We ran HSE06 on As on Ga's site near the interface of Al2O3 on As-terminated In0.5Ga0.5As(001) (2.2 Å into the In0.5Ga0.5As from interface 2, the lower As-terminated (001) face of In0.5Ga0.5As against Al2O3, at a site bonded to 4 As) (remark: one site in one model; includes a wider rearrangement of the stack; this method missed its lab check; includes rebonding) and found that its vertical level above valence band of In0.5Ga0.5As (charge +2 to +1) is 0.66 eV, its relaxation energy after the vertical transition (charge +2 to +1) is 0.46 eV, its vertical level above valence band of In0.5Ga0.5As (charge +1 to +2) is -0.21 eV, its relaxation energy after the vertical transition (charge +1 to +2) is 0.40 eV and its mass-weighted displacement ΔQ between the charge states (+2/+1) is 17.2 amu^½ Å.